Computed values

freestanding (001)-oriented antipolar Pbca HfO2 thin film with a thickness of 6 cation layers, Miller indices referred to a 10.0 × 5.2 × 5.0 Å cell, clean surfaces, 2 La substituting for Hf and 1 O vacancy per 52 Å² cell, dopants in the central layers by PBEsol on r2SCAN+rVV10 geometries (remark: not checked against measurements) → ΔE_sol(La) (hex. La2O3 in, monoclinic HfO2 out) 0.559 eV per La, magnitude of the change in the vacuum-level step ΔE_vac due to doping 0.08 eV
Si₂Ge≡Si• defect at a HfO2/SiO2 dielectric on Si0.5Ge0.5(001) pseudomorphic to Si, 0.6 Å into the Si0.5Ge0.5 from interface 4, the lower (001) face of Si0.5Ge0.5 against SiO2, total charge +1, reaction: Si-H + H on an anion → bare Si + H2 by DFT-HSE06 (remark: one path at one site in one model; the reactants have a lower arrangement; this method missed its lab check) → forward reaction barrier 1.21 eV, ΔE_rxn 0.86 eV
H at an interstitial site in amorphous In-Sn-Zn oxide (In:Sn:Zn = 3:1:2 at. ratio), independent structural model 2 with 145 atoms by DD-PBE0 (remark: a learned potential made the glass; the activation energy is too high, to judge by measurements on In-Ga-Zn oxides) → percolation threshold energy for long-range hopping above the most stable site, charge state +1 1.05 eV
SiCl3–H bond-breaking step SiHCl3* → SiCl3* + H* on Si-terminated Mo3Si(110) with 3.7 PF3 nm⁻² preadsorbed, 1.35 nm² of surface per periodic cell by harmonic transition-state theory on rev-vdW-DF2 (remark: this method missed its lab check on clean surfaces' barriers; any barrier to entering the layer is left out; may be too fast, as any rise to the separated fragments isn't counted) → log10 of the reactive sticking probability at 300 °C, assuming no blocking by the layer -3.3
zinc-blende ZnSe in F-43m, P on Se's site, net spin 1 μB at charge 0 and 0 μB at charge -1 by DFT-HSE06 (remark: such barriers missed their lab check, and real ones can be far lower) → classical electron-capture energy barrier from the crossing of the configuration-coordinate curves, initial charge 0 1.08 eV
PtAl2 in Fm-3m, vacancy-mediated Mn diffusion, Al sublattice, paired with V_Al, rich limits at the elemental references or the onset of spontaneous vacancy formation, other compounds not considered by RPBE on r2SCAN geometries (remark: the same calculation in r2SCAN missed its lab check; diffusion in real samples may be far faster) → Q with thermal equilibrium vacancies (Pt-rich limit) 1.69 eV, Q with thermal equilibrium vacancies (Al-rich limit) 3.01 eV
ordered GeSe0.75S0.25 in P-1, Sn replacing Se, ordered compound, not a random alloy, Wyckoff site 2i, 3 × Ge at d_avg = 2.57 Å by r2SCAN+rVV10 with HSE06 band edges (remark: a charge may not be stable; a lower state may be missing) → zero-phonon line for hole capture in charge state -1 0.75 eV, Franck-Condon shift dFC for capture of a hole by a center of charge -1 0.18 eV, average phonon energy ⟨ħω⟩ for hole trapping at a defect of charge -1 17 meV, lower-bound Huang-Rhys factor for capture of a hole by the defect with charge -1 10.4, classical hole capture barrier from the configuration coordinate diagram (initial charge -1) 0.45 eV, free-to-bound emission linewidth at 300 K (hole capture in charge state -1) 0.23 eV
Pt in Fm-3m, in shear on (110) along [1-10], other stresses relaxed by DFT-r2SCAN (remark: not checked against measurements; a lower, probably false magnetic state was set aside; approximate; only a few wavevectors were tested) → true stress at the onset of the first instability (elastic) 1.89 GPa, shear strain (engineering) at the first loss of stability 5.1 %
amorphous In-Ga-Zn oxide (In:Ga:Zn = 3:1:1), Ga atom (bonded to 4 O at 1.81 to 1.86 Å), defect-free, quenched sample 8 by HSE06 on r2SCAN geometries (remark: such values missed their lab check; a learned potential made the glass; the sign means little, as η is near 1) → C_Q(⁷¹Ga) 11.9 MHz
bixbyite In2O3, Ga–Ga defect pair (Ga_In–Ga_In), charge +1, spin 1/2, on the In site with 6 O at a mean 2.18 Å and the In site with 6 O at a mean 2.19 Å, about C1 symmetry, nucleus: In with 6 O at 2.09 to 2.32 Å, 4.85 Å from the atom with the most spin by DFT-HSE06 → ¹¹⁵In nuclear quadrupole coupling constant -198 MHz, ηQ 0.26, Voronoi spin population of the atom 0.000 electrons, s contribution to the site's PAW-sphere spin magnetisation -0.001 electrons, d-orbital spin population in the atom's PAW sphere 0.001 electrons
a-InGaZnO4 obtained at a quenching rate of 3 K ps⁻¹, Ga atom (bonded to 4 O; 3.61 Å from the defect) at interstitial H (charge -1; as H on metal; nearest metals Ga at 1.8 Å, In at 1.9 Å, Ga at 2.6 Å, In at 2.8 Å and Zn at 3.5 Å) by DFT-r2SCAN (remark: such values missed their lab check; a learned potential made the glass; usually not the lowest form at this charge; includes a lasting rearrangement of the glass) → C_Q(⁷¹Ga) -19.5 MHz, asymmetry parameter η of the electric field gradient tensor 0.79
monoclinic ZrO2 in P21/c, Ge–Ge defect pair (Ge_Zr–Ge_Zr), charge +1, spin 1/2, about Ci symmetry, nucleus: Zr with 7 O at 2.01 to 2.31 Å, 2.26 Å from the atom with the most spin, mean of 2 alike by r2SCAN on HSE06 geometries (remark: the isotropic part is numerically unsure by about 3 MHz; the isotropic part lacks core polarization; in a test radical the isotropic part was over 25% off the all-electron value) → isotropic hyperfine parameter a for zirconium-91 2.71 MHz
BAs (F-43m) at a substitutional Zn doping level of 5.7×10²⁰ cm⁻³ (B-site dopant fraction x = 1.56%), periodically repeated neutral dopants, lattice constants fixed at the undoped r2SCAN values, no SOC by HSE06 on r2SCAN geometries (remark: not checked against measurements) → number of valence-band holes per acceptor 1, calculated EC − EV of the undoped host 1.826 eV
CO/m-WO3(001) (clean surface), 0.92 intact molecules per nm² by r2SCAN+rVV10 → adsorption energy, defined as E(adsorbate/surface) − E(surface) − E(free adsorbate) -0.60 eV
the reaction BHOC(CH3)(CHC(CH3)(O))* → BOC(CH3)(CHC(CH3)(O))* + H* on Rh(100) by harmonic transition-state theory on RPBE//rev-vdW-DF2 → 300 °C reverse rate constant per site at unit coverages, log10(k/s⁻¹) 4.6
gas-phase reaction Sc(N(CH3)2)3 + H → Sc(CH3NCH2)(N(CH3)2)2 + H2 by ωB97M-V//ωB97X-D3(BJ) → Eckart tunneling correction factor for the highest transition state at 100 °C 1, Eckart tunneling correction factor for the highest transition state at 200 °C 1, Eckart tunneling correction factor for the highest transition state at 300 °C 1, Eckart tunneling correction factor for the highest transition state at 400 °C 1
Ir(111)/Pca2_1-Hf0.5Zr0.5O2(111)/Ir(111) junction in short circuit, 6 cation planes thick, ordered alloy, fcc Ir strained to fit the film, abrupt single-domain model, polarization counted from cubic fluorite, with 1/2 N added for each outermost cation at its top interface, at the bottom electrode by TASK on r2SCAN+rVV10 geometries (remark: the same calculation in r2SCAN+rVV10 missed its lab check; includes any change in the interface's bonding) → change in the interfacial barrier EC − EF on ferroelectric switching (P away from minus toward the electrode) -0.18 eV
C interstitial near the nitrided SiO2/4H-SiC interface on the polar faces, 0.4 Å into the 4H-SiC from interface 1, the Si face, (0001), of 4H-SiC against nitrided SiO2, bonded to 4 Si at charge +2, bonded to 4 Si at charge -2 by TASK (remark: one site in one model; the defect moves or rebonds away from this site; a charge may be bound only by the small cell; its depth differs with its charge; the same calculation in HSE06 missed its lab check) → +2/+1 CTL referenced to the 4H-SiC VBM 0.30 eV
CH3OH(ads) → CH3O(ads) + H(ads) on Mo(110) at a (CH3)3CN precoverage of 2.9 nm⁻², 1.75 nm² of surface per periodic cell by harmonic transition-state theory on RPBE//rev-vdW-DF2 (remark: the reactant is unbound in this method, so this means little) → log10 of the forward rate constant in s⁻¹ at 200 °C 11.3, log10 of the forward rate constant in s⁻¹ at 300 °C 11.6, log10 of the forward rate constant in s⁻¹ at 400 °C 11.8
amorphous In-Ga-Zn oxide (In:Ga:Zn = 2:3:1), O atom (neighbours Ga at 1.91 Å (which has 4 O), Ga at 2.12 Å (4 O), In at 2.15 Å (5 O), In at 2.57 Å (6 O); 2.4 Å from the defect) at an O vacancy (charge 0; the missing O was bonded to 2 In and 2 Ga; nearest metals In at 1.9 Å, Ga at 1.9 Å, Ga at 2.4 Å, In at 2.4 Å and In at 3.6 Å), 1 eV broadening, energy scale calibrated to ZnO's measured peak by r2SCAN with a full core hole (remark: such values missed their lab check; a learned potential made the glass) → O K-edge absorption onset at a cross section of 0.25 Mb 531.63 eV, spectral centroid Ec of the oxygen K-edge absorption in the range 528 to 548 eV 537.97 eV, E_peak (O K-edge XAS, peak 1 of 3) 533.3 eV, energy position of oxygen K-edge XANES peak 2 of 3 536.9 eV, hν at O K-edge XAS peak 3 of 3 538.8 eV
cubic diamond (C), H–Mg defect pair (H_i–Mg_C), total spin moment of 1 μB in the 0 charge state and 0 μB in the -1 charge state by DFT-r2SCAN (remark: such values missed their lab check) → full width at half maximum of the emission band at 0 K for electron capture at charge 0 0.23 eV, free-to-bound emission linewidth at 0 K (hole capture in charge state -1) 0.17 eV
TaC in Fm-3m, free-standing 0.64 nm thick (111) film, 5 atomic layers, both faces Ta-terminated, 300 K, current along [1-21] by PBEsol + non-self-consistent spin-orbit coupling on rescaled r2SCAN geometries (remark: not checked against measurements) → conductance per unit width in the ballistic limit (Fermi energy shifted by -0.2 eV) 9.07 G₀/nm, conductance per unit width in the ballistic limit (Fermi energy shifted by -0.1 eV) 9.56 G₀/nm, conductance per unit width in the ballistic limit (Fermi energy shifted by +0.1 eV) 6.36 G₀/nm, conductance per unit width in the ballistic limit (Fermi energy shifted by +0.2 eV) 5.96 G₀/nm
non-crystalline Ga-Zn oxide of metal composition Ga:Zn = 1:5, Zn atom (bonded to 4 O; 3.60 Å from the defect) at an O vacancy holding one H (charge -1; as H on metal; the missing O was bonded to 4 Zn; nearest metals Zn at 1.6 Å, Zn at 1.7 Å, Zn at 1.7 Å, Zn at 2.2 Å and Zn at 3.5 Å) by DFT-r2SCAN (remark: not checked against measurements; a learned potential made the glass; metals trap two of the electrons, and in HSE06 such forms are almost never as stable as charge +1; without the cell's charged background, about 0.2 eV higher per unit of positive charge; with the core hole its sign may differ) → initial-state ΔBE(Zn 1s) vs. the Zn mean in the defect-free film 0.33 eV, change in the atom's initial-state Zn 1s binding energy on introducing the defect 0.01 eV
amorphous Ga-Zn oxide (Ga:Zn = 2:1), O atom (neighbours Ga at 1.82 Å (which has 4 O), Ga at 1.87 Å (5 O), Ga at 1.92 Å (4 O)), defect-free, quenched sample 3, 1 eV broadening, energy scale calibrated to ZnO's measured peak by r2SCAN with a full core hole (remark: not checked against measurements; a learned potential made the glass) → O K-edge σ_abs at peak 1 of 2 1.05 Mb, σ_abs at O K-edge peak 2 of 2 1.27 Mb
perfect crystal of L12 Al3Sc, tension normal to (210) at 0 K, lateral lattice fixed, no shear, smallest cell so no slip is possible, tensile stress positive by DFT-r2SCAN → normal stress σ at a strain of 18% 15.7 GPa, normal stress σ at a strain of 21% 16.3 GPa, normal stress σ at a strain of 24% 16.8 GPa, normal stress σ at a strain of 27% 17.0 GPa, normal stress σ at a strain of 30% 17.1 GPa, normal stress σ at a strain of 31.5% 17.1 GPa
NiSi2 in Fm-3m, interstitial W atom by DFT-r2SCAN → q_Bader(W) 0.13 e, magnetic moment on the W atom 0 μ_B, trace of the relaxation volume tensor 14.8 Å3, nearest W–Si separation 2.49 Å, nearest W–Ni separation 2.77 Å
diamond cubic Si in Fd-3m, Pt on Si's site next to Sn on Si's site, charge +1, spin 1/2, about Cs symmetry, nucleus: Si with 1 Pt at 2.34 Å and 3 Si at 2.34 to 2.39 Å, 4.04 Å from the atom with the most spin, mean of 2 alike by PBEsol on HSE06 geometries (remark: the isotropic part lacks core polarization) → isotropic part of the ²⁹Si hyperfine tensor -14.4 MHz, A_dip(²⁹Si) (A∥ = A_iso + 2A_dip) -5.57 MHz
H at an interstitial site in amorphous In-Al-Zn oxide (In:Al:Zn = 3:1:2 at. ratio), q = -1, H–Zn = 1.72 Å, H–In = 1.81 Å, nearest O at 2.49 Å from H by DFT-r2SCAN (remark: a learned potential made the glass; this method's wavenumbers just missed their lab check) → highest hydrogen mode frequency, harmonic 1636 cm^-1, Bader atomic charge of H -0.42 e
rutile GeO2, Ge vacancy defect, total spin moment of 1 μB in the -3 charge state and 0 μB in the -4 charge state by DFT-r2SCAN (remark: this method missed its lab check) → (4-/3-) level relative to the valence band maximum 1.29 eV, (4-/3-) level's depth below the conduction band minimum 1.22 eV
(111) surface of iridium with 25% of its fcc hollows occupied by oxygen in a 2×2 superstructure, surface Ir atom (bonded to O and 9 Ir, and to In of the adsorbate; 1.2 Å below the adsorbate-free surface's top heavy atom; one of 3 alike) beside intact adsorbed InCl3, 0.98 nm⁻² coverage by r2SCAN+rVV10 (remark: partly dissociated, with a bond stretched by over 18%) → r(Ir-O) 2.05 Å, Ir-Ir bond length (min) 2.63 Å, largest bond length d(Ir–Ir) 2.81 Å, surface–adsorbate Ir–In bond length 2.89 Å
Mo segregant at the Ta-terminated Cu(111)/WC-type TaN(0001) coincidence interface, 1 solute per 0.66 nm², 4:3 surface unit cell match, twist angle 30°, TaN strain -0.6% and -0.6% by DFT-PBEsol (remark: the same calculation in r2SCAN missed its lab check; an idealized interface, with no sites tried inside the TaN; the conductor would break within itself first) → Rice-Wang embrittlement energy per solute atom, signed negative for embrittlers and positive for cohesion enhancers, solute ending up on the Cu fracture surface 1.05 eV
Ge dangling bond (backed by three O) with B in place of the Ge near the interface of GeO2 on Ge(001), 3.6 Å into the a-GeO2 from interface 2 by DFT-HSE06 (remark: one site in one model; shallow levels aren't counted) → thermodynamically stable charge state across the entire band gap of Ge 0.00 e